First-principles data

We ran HSE on a regular Si-Si bond with added Cl near the interface of Si4O5N2 on Si(001) (distance from interface 1 into the Si: 1.0 Å) (remark: one site in one model; a metastable level; the defect moves or rebonds away from this site; its rebonding leaves an atom further out short of a bond; this method missed its lab check) and found that its (+1/0) charge transition level above the Si VBM is 1.00 eV.

When a Si vacancy near the interface of Al2O3 on Si(001) (4.6 Å into the Si from interface 1, the upper (001) face of Si against Al2O3, at a site bonded to 4 Si) is calculated with HSE (remark: one site in one model; one charge is only metastable; a nearby site is lower; a lower state of another sort isn't counted; not converged with the cell's size; this method missed its lab check), the (+2/+1) charge transition level above the Si VBM is -0.22 eV, the depth of the (+2/+1) transition level below the Si conduction band edge is 1.35 eV, the thermodynamic transition level ε(+2/+1) relative to the valence band maximum of amorphous Al2O3 is 1.98 eV and the E_CBM(a-Al2O3) − ε(+2/+1) is 3.46 eV.

When oxygen vacancy (V_O) in the vicinity of the SiO2/Si(111) interface (interface 1, depth 2.4 Å into a-SiO2, 2 silicon neighbors) is calculated with HSE (remark: one site in one model; one charge is only metastable; the carrier is trapped on other atoms nearby; its rebonding leaves an atom further out short of a bond; this method missed its lab check), the (+1/0) charge transition level above the Si VBM is -0.74 eV, the depth of the (+1/0) transition level below the Si conduction band edge is 1.87 eV, the thermodynamic transition level ε(+1/0) relative to the valence band maximum of amorphous SiO2 is 2.79 eV and the E_CBM(a-SiO2) − ε(+1/0) is 4.68 eV.

We ran TASK on P on Si's site with added H near the interface of HfO2/SiO2 on Si(001) (at a depth of 7.2 Å in Si, measured from interface 1 between its upper (001) face and SiO2) (remark: one site in one model; the passivant doesn't stay bonded at the defect; the same calculation in HSE06 missed its lab check) and found that its (+2/0) charge transition level above the Si VBM is 0.09 eV.

We ran HSE on a vacant N site with F introduced at the defect near the boundary between Si3N4 and (001)-oriented Si (distance from interface 1 into the amorphous Si3N4: 0.3 Å) (remark: one site in one model; the defect moves or rebonds away from this site; includes a wider rearrangement of the stack; its depth differs with its charge; this method missed its lab check) and found that its (+1/0) charge transition level above the Si VBM is 0.55 eV.

We ran TASK on interstitial H near the interfaces of the Si(001)/SiO2/Hf0.5Zr0.5O2 stack (0.7 Angstrom into the amorphous SiO2 layer from interface 2, the first SiO2–Hf0.5Zr0.5O2 interface, bonded to 1 O at charge +1, to 1 Hf at charge -1) (remark: one site in one model; one charge is only metastable; the H stays a proton, with its electrons on the stack's own atoms; its depth differs with its charge; the same calculation in HSE06 missed its lab check) and found that its (0/-1) charge transition level above the Si VBM is -2.20 eV.

We ran r²SCAN on O interstitial near the Si2N2O–Si(001) interface (interface 2, 1.8 Å deep in Si, 2 bonded Si neighbours when charged 0, 2 when charged -2) (remark: one site in one model; a metastable level in HSE06; the same calculation in HSE06 missed its lab check) and found that its (-1/-2) charge transition level above the Si VBM is 0.46 eV.